r²SCAN run on C4Ta3Zr (space group C2/m), under biaxial strain of +1% in the (001) plane finished: volume = 12 Å³ per atom
SevenNet-0+D3(BJ) (machine-learned potential) run on Bi4Se3Te3 (space group Pm), +1% biaxial strain in the (001) plane finished: volume = 30 Å³ per atom